r2SCAN+D3(BJ) predicts that monoclinic C₈H₁₀P₂ in P2₁/c (under an applied pressure of 4 GPa) has a cell volume per atom of 8.6 Å3/atom.
HISS gives LiScRhSb in F-43m a me* of 0.39 m_e.